- Ca$_{3}$MnO$_{4}$ [C2/m, no. 12]: r²SCAN+U mean spins with what they induce (Mn) 5 μB
- NaAgSn$_{2}$Cl$_{6}$ [R3, no. 146]: r²SCAN+rVV10 band centre from the valence band top (filled shells, Cl 3p) -2.50 eV